PtBaSb (P-6m2, no. 187) by DFT-r2SCAN → formation energy per atom -1.09 eV/atom
RhBaKH6 (F-43m, no. 216) by evGW0 from r²SCAN → lowest direct quasiparticle bandgap at the evGW₀ level 5.25 eV
rock-salt ScP (Fm-3m, no. 225), (100) face by DFT-r2SCAN → work function Φ 4.42 eV
Zn2BaO3 (Immm, no. 71) by DFT-HSE06 → calculated minimum direct band gap 3.75 eV
WC-type MoN (P-6m2, no. 187), neutral N vacancy (V(N)), N-rich regime by DFT-r2SCAN → E_f 0.19 eV
Co3Ta2Si (P63/mmc, no. 194), (21-30) face by DFT-r2SCAN → work function Φ 4.28 eV
CsBF4 (Pnma, no. 62) by DD-RSH-CAM with spin-orbit coupling → calculated DD-RSH-CAM direct–fundamental gap difference Eg,dir − Eg 0.00 eV
Al4PtOs3 (Pmmm, no. 47), (112) face by DFT-r2SCAN → work function Φ 5.05 eV
AlTi2Si3 (Amm2, no. 38) by DFT-r2SCAN → magnetic moment 0.00 μ_B/atom
ordered Sn0.75Ge0.25Te (R3m, no. 160) by HSE06 with spin-orbit coupling → minimum direct gap minus fundamental gap from HSE06 with spin-orbit coupling 0.00 eV, HSE06 band gap reduction due to spin-orbit coupling 0.15 eV
GaKGeS4 (P21, no. 4) by DFT-r2SCAN → volumetric mass density 2.72 g cm⁻³, energy above the lowest-energy combination of other phases -11 meV atom⁻¹, cohesive energy per atom 3.67 eV/atom
Ti3GeC2 (P63/mmc) by DFT-r2SCAN → magnetic moment 0.00 μ_B/atom
ordered CuAlTe1.5Se0.5 (C2, no. 5), element: Al by r²SCAN, with a core hole → mean Al 2p3/2 BE (with core hole) 73.83 eV, range of Al 2p3/2 core-level binding energies across sites 0.00 eV
BaSiO3 (P212121, no. 19), Ga-on-Si substitution (Ga(Si)) by the study of a defect (r²SCAN, against HSE06's band edges, with one trapped carrier's self-interaction removed) → defect formation energy for a midgap Fermi level, minimized over the allowed atomic chemical potentials 0.50 eV
IrGa3Hg8Cu4S16 (I-4, no. 82) by DFT-HSE06 → calculated bandgap energy 0.26 eV
Si3As4 (P-43m, no. 215), (100) face by band alignment in G0W0 (on r²SCAN's bands) → G0W0 ionization potential 5.74 eV, one-shot GW electron affinity at the most stable facet 4.64 eV
hexagonal WSi2 (P6222) by DFT-r2SCAN → bulk modulus B 238 GPa; vs expt.: WSi2 (I4/mmm): bulk modulus = 222 GPa
ZnPt6Sb (Fm-3m, no. 225), (311) face by DFT-r2SCAN → surface energy per unit area 1.58 J m⁻²
Al2Ga3Ca3 (Cmcm, no. 63) by DFT-r2SCAN → formation energy per atom -0.51 eV/atom
ScBiO3 (C2/c, no. 15) by DFT-r2SCAN → volumetric mass density 7.29 g cm⁻³, energy above the lowest-energy combination of other phases 25 meV atom⁻¹, cohesive energy per atom 5.49 eV/atom
Ca3N2 (R-3c) by DFT-HSE06 → calculated minimum direct band gap 1.86 eV; vs expt.: Ca3N2 (α, anti-bixbyite, Ia-3): band gap = 1.55 eV
γ-InSe by DFT-HSE06 → calculated bandgap energy 0.99 eV; vs expt.: band gap = 1.25 eV (γ, single crystal, 298 K, PL peak energy, exfoliated multilayer flake about 20 nm thick, photoluminescence)
KTlCO3 (C2/c) by r²SCAN+rVV10 (remark: with most of the surface rearranged) → elongation of the equilibrium crystal shape 1, equilibrium crystal shape (ECS) flatness 1.39, Wulff area fraction of the main facet family 25 %, weighted surface energy γ̄ (Wulff shape) 0.36 J m⁻², E_f of a 5 nm nanoparticle -1.544 eV/atom, Wulff shape sphericity Ψ 0.91
NiFeP (Pnma, no. 62) by DFT-r2SCAN → largest local moment 2.41 Bohr magnetons, magnetization 0.00 T, magnitude of the spin polarization at the Fermi level 0.00 %, energy by which FM order is favored over the best competing order -130 meV per magnetic atom
Sr16Y7Bi8SiO48 (P1) by r²SCANh → volumetric mass density 6.33 g cm⁻³, energy above the lowest-energy combination of other phases 44 meV atom⁻¹
Al2GeTe (R-3m, no. 166) by r²SCAN+rVV10 → magnetic moment 0.00 μ_B/atom
HfMoSi (Pnma), (101) surface by DFT-r2SCAN → work function Φ 3.85 eV
Ni4YAs (Cmmm, no. 65) by DFT-r2SCAN → volumetric mass density 8.05 g cm⁻³, energy above the lowest-energy combination of other phases 110 meV atom⁻¹, cohesive energy per atom 4.76 eV/atom, total density of states (TDOS) at EF 0.68 per eV per atom
CuGePS (R3m, no. 160) by DFT-HSE06 → calculated minimum direct band gap 0.68 eV, calculated band gap in the presence of spin-orbit coupling 0.62 eV
Li2FePd3 (Cmmm), neutral Fe vacancy by DFT-r2SCAN → vacancy-induced change in total magnetic moment -3.66 Bohr magnetons
Sc3Se (Cmcm, no. 63) by DFT-r2SCAN → V/N 21.3 Å³/atom
Sn3PdK (I4mm, no. 107), (112) face by RPBE (remark: on the Pd side of (112), C next to K and Pd, O to K and Sn) → Ea(CO2(g) dissociative adsorption, RPBE) 1.326 eV, dissociation barrier of adsorbed CO2 (RPBE) 1.42 eV, RPBE transition-state energy for CO2 dissociation 1.33 eV